First-principles data

optB86b-vdW on r²SCAN geometries run on tantalum(III) nitride (P-62m, #189), vacancy-mediated Ru diffusion, substitutional on the Ta site, paired with V_Ta (remark: not checked against measurements; activation energies built on it missed their lab check) finished: migration barrier (along [001]) = 3.52 eV, upper bound on the migration barrier (in all three dimensions) = 4.68 eV, top of the highest hop in which the guest moves (above the lowest guest-vacancy pair) = 1.39 eV
r²SCAN+rVV10 run on a shorted capacitor of tetragonal (P4mm) PbTiO3 (001) between Rh(001) electrodes, 16 cation planes thick, ending in TiO2 below and PbO above, fcc Rh strained to fit the film, abrupt single-domain model, polarized away from the top interface, planes counted from the interface that the polarization points away from (remark: not checked against measurements) finished: out-of-plane polar cation-anion offset in cation plane 7 = 0.29 Å, out-of-plane polar cation-anion offset in cation plane 8 = 0.24 Å, out-of-plane polar cation-anion offset in cation plane 9 = 0.30 Å, out-of-plane polar cation-anion offset in cation plane 10 = 0.24 Å, out-of-plane polar cation-anion offset in cation plane 11 = 0.29 Å, out-of-plane polar cation-anion offset in cation plane 12 = 0.24 Å
RPBE//r²SCAN+rVV10 run on bare Rh(111) following bromine adsorption, 4.0 × 10¹⁴ cm⁻² Br added, removal of one surface atom as Rh(g), periodic surface cell, 0.75 nm² in area (remark: not checked against measurements; an upper bound; r2SCAN+rVV10's magnetism here may be an artefact) finished: removal energy (at the easiest site found, with any ligands taken from the surface) = 5.80 eV
r2SCAN run on wolfram (Im-3m, #229), ordered alloy formed by replacing 1 out of every 16 W atoms with Pt, neutral W15Pt supercell, space group Pm-3m finished: mean lattice constant a (of the host's cell) = 3.166 Å
r2SCAN run on alpha-germanium, substitutional Al complexed with substitutional C (Al_{Ge}–C_{Ge}), at the measured lattice, charge -1, C3v symmetry, local vibrational mode: the 3rd highest of 4, 2-fold degenerate (remark: less sure, as it changed much with one k-point) finished: share of the mode's kinetic energy (on the defect's Al) = 0.73, share of the mode's kinetic energy (on a Ge 2.51 Å from the defect's Al, the highest in share of 3 such) = 0.07, share of the mode's kinetic energy (on a Ge 2.51 Å from the defect's Al, the 2nd highest in share of 3 such) = 0.07, share of the mode's kinetic energy (on a Ge 2.51 Å from the defect's Al, the 3rd highest in share of 3 such) = 0.07
rev-vdW-DF2 run on H-terminated Si(110) (apart from the reaction site), band of the symmetric Ge-H stretch of GeH3 bonded to Ge (mixed with the symmetric Ge-H stretch of GeH3 bonded to Si; one mode per cell) at the reacting site after the step Ge2H6(g) → GeH3* + GeH3* (at two bonded surface atoms (bare Si and bare Ge)), computational cell 1.3 nm² in area (remark: the product may have lower forms) finished: harmonic wavenumber = 2034 cm-1
r2SCAN run on Cu_Ga-H complex near the a-HfO2/a-InGaZnO4 interface, a-InGaZnO4 side of interface 1, d = 3.1 Å (remark: one site in one model; this method missed its lab check) finished: O-H bond length (charge state 0) = 0.985 Å, harmonic O-H stretch wavenumber (charge state 0) = 3335 cm-1, anharmonic O-H stretch wavenumber (charge state 0) = 3037 cm-1, harmonic O-D stretch wavenumber (charge state 0) = 2428 cm-1, anharmonic O-D stretch wavenumber (charge state 0) = 2271 cm-1
PBE0-D3(BJ)//ωB97X-D3(BJ) run on the gas-phase ligand exchange TaI5 + Al(N(CH3)2)3 → Ta(N(CH3)2)I4 + Al(N(CH3)2)2I (remark: not checked against measurements; one step's saddle wasn't found in DFT) finished: transition-state enthalpy at 298 K (relative to the separated reactants, singlet path, step 2 of 2) = -78.0 kJ/mol
r²SCAN+rVV10 run on O3 adsorbed on the bare (10-10) facet of Ru, coverage 1.09 per nm², reacted: split into 3 × O (on Ru), 2 O-O bonds opened (remark: this method missed its lab check; other products may be lower) finished: reactive adsorption energy from the gas (negative if exothermic) = -10.62 eV
r²SCAN+rVV10 run on freestanding (0001)-oriented film of wurtzite GaN (P63mc, 6 cation layers thick), adsorption of OH⁻ at the positive polar face and H⁺ at the opposite face, each at an areal density of 4 per 35 Å², 2×2 cell (remark: not checked against measurements; the relaxation didn't fully converge; unsure, as the film's gap is nearly or fully closed in r2SCAN+rVV10; sensitive to the arrangement of H) finished: vacuum level at the polarization's positive face minus that at its negative face = 2.38 eV
HSE06 ΔSCF on r²SCAN geometries run on amorphous In-Zn oxide (In:Zn = 1:2), O atom (neighbours Zn at 1.92 Å (which has 4 O), In at 2.08 Å (4 O), In at 2.15 Å (5 O), Zn at 2.19 Å (5 O); 3.19 Å from the defect) at interstitial H (charge -1; as H on metal; nearest metals In at 1.8 Å, Zn at 1.9 Å, Zn at 2.1 Å, In at 2.9 Å and In at 2.9 Å) (remark: not checked against measurements; a learned potential made the glass; usually not the lowest form at this charge; without the cell's charged background, about 0.2 eV higher per unit of positive charge) finished: core-level O 1s binding-energy shift (relative to its element's mean in the defect-free film) = 0.00 eV
B3LYP-D4/C-PCM run on TS3 for Si–Ge cleavage by HF in the SiGe cluster model Si(OH)2F-GeH3 in aqueous solution, 3 further explicit waters, etchant at 1 mol/L, associative path; at this point: 2 H transfers finished: Si-Ge distance (bond to the leaving group) = 4.121 Å, magnitude of the imaginary frequency = 665 cm-1
r²SCAN+rVV10 run on pristine Mo(110), band of the bend of CH bonded to two C and two Mo (mixed with the C-C stretch of CH bonded to two C and Mo; skeletal bend at CH bonded to two C and two Mo; the 2nd highest in wavenumber of 3 such; one mode per cell) at the reacting site after the step aniline → NHPh* + H* (aniline dissociates at a bond to H), computational cell 1.1 nm² in area (remark: such values missed their lab check in r2SCAN+rVV10; the product may have lower forms) finished: harmonic wavenumber = 885 cm-1
PBEsol ΔSCF on r²SCAN geometries run on monoclinic zirconium(IV) oxide (P21/c, #14), Zr-site La complexed with an O monovacancy (La_{Zr}–V_{O}), charge +1, on the O site with 3 Zr at 2.05 to 2.16 Å, atom: O with 4 Zr at 2.12 to 2.41 Å, 2.2 Å from the defect (remark: such values missed their lab check) finished: core-level O 1s binding-energy shift (relative to the same site in the perfect crystal) = 0.59 eV, core-level O 1s binding-energy shift (relative to the mean over O's sites in the perfect crystal) = 0.82 eV
LAK on r²SCAN geometries run on In-Ga-Zn oxide (amorphous, 5:1:3 metal atomic ratio), In atom (bonded to 5 O; 3.24 Å from the defect) at interstitial H (charge -1; as H on metal; nearest metals Zn at 1.7 Å, In at 1.9 Å, Zn at 2.5 Å, Ga at 2.9 Å and In at 3.2 Å) (remark: such values missed their lab check, which had only other elements; a learned potential made the glass; usually not the lowest form at this charge) finished: quadrupole coupling C_Q of ¹¹⁵In = -187 MHz
TASK on r²SCAN geometries run on N-site-doped GaN (P63mc, [P]/([P]+[N]) = 6.25%, N_P = 2.7×10²¹ cm⁻³), periodic dopants in charge state q = 0, undoped lattice parameters from r2SCAN, w/o SOC (remark: not checked against measurements) finished: band velocity relative to the undoped band's (corrected for the array's band folding, conduction band, at the level that one electron per dopant would reach) = 1, spectral weight kept by the unfolded band (conduction band, at the level that one electron per dopant would reach) = 79 %, share of the band on P (conduction band, at the level that one electron per dopant would reach) = 0.8 %, share of the band on the replaced atom before doping (conduction band, at the level that one electron per dopant would reach) = 4.0 %
DD-PBE0 on HSE06 geometries run on hexagonal La2O3 (P-3m1), Zr on La's site next to interstitial H, charge +1, spin 1/2, about C1 symmetry, nucleus: La with 7 O at 2.35 to 2.73 Å, 3.44 Å from the atom with the most spin (remark: this charge is never the stable one) finished: net spin on the atom (in its Voronoi cell) = 0.011 electrons
r²SCAN+rVV10 on rev-vdW-DF2 geometries run on bare rutile SnO2(110), ordered monolayer of the carboxylic acid C19H38O2 (R-COOH → RCOO* + H*, R = octadecyl, H* on a surface anion), 4.66 molecules per nm², 2 per cell (remark: not checked against measurements; sensitive to the slab's thickness; not every molecule is bonded to the surface; protons moved, so the layer isn't quite the equation's product) finished: reaction energy per molecule (from the uncoated surface and the gas, negative if favourable) = -3.56 eV
HSE06 on r²SCAN geometries run on β-Ga2O3 (C2/m) with substitutional Y_Ga at a concentration of 3.2×10²¹ cm⁻³ (8.33% of Ga sites), ordered neutral dopants, site CN = 6 (O neighbors), undoped-host lattice (r2SCAN), w/o SOC (remark: not checked against measurements) finished: number of free carriers per dopant in the host's bands = 0.00, calculated band gap of the undoped host = 4.151 eV, calculated gap between the doped cell's filled and empty bands (at the sampled k-points) = 4.465 eV
r²SCAN+rVV10 run on Zn0.67Mg0.33O (wurtzite), Ca content 16.7% of cation sites, cell and ions relaxed to zero stress, single Zn24Mg16Ca8O48 SQS cell (remark: this method missed its lab check) finished: optical permittivity perpendicular to c = 3.50, optical permittivity along c = 3.55
HSE06 on r²SCAN geometries run on amorphous In-Zn-O with In:Zn = 5:1, O atom (bonded to 3 In; 3.41 Å from the defect) at interstitial H (charge -1; as H on metal; nearest metals In at 1.9 Å, In at 1.9 Å, In at 2.3 Å, In at 3.0 Å and Zn at 3.6 Å) (remark: such values missed their lab check; a learned potential made the glass; usually not the lowest form at this charge) finished: quadrupole coupling C_Q of ¹⁷O = 3.57 MHz
r2SCAN run on added Pd atom in a-Ta50C25N25, relaxed from the largest voids, site-averaged (remark: not checked against measurements; a learned potential made the glass; the glass settled further at some sites) finished: solution energy (against bulk Pd) = 0.45 eV
HSE06 run on arsenic-vacancy–fluorine complex near the interface of Al2O3-capped cation-terminated In0.5Ga0.5As(001), 2.0 Å beneath interface 1 in In0.5Ga0.5As, upper cation-terminated (001) In0.5Ga0.5As–Al2O3 interface (remark: one site in one model; this method missed its lab check) finished: transition level above valence band of In0.5Ga0.5As (+2/0) = 0.19 eV
PBEsol run on a single Co adatom on one layer of pseudomorphic Pt on Ir(111) (remark: the same calculation in r2SCAN+rVV10 missed its lab check on metal adatoms; the added element's arrangement is assumed) finished: adsorption energy from the free atom (negative if bound) = -3.978 eV